Calculated properties

* amorphous InGaZnO4 (cooled at 270 K/ps), Zn atom (bonded to 4 O at 1.92 to 2.14 Å), defect-free, quenched sample 6: HSE06 on r²SCAN geometries (remark: such values missed their lab check; a learned potential made the glass) quadrupole coupling C_Q of ⁶⁷Zn 24.3 MHz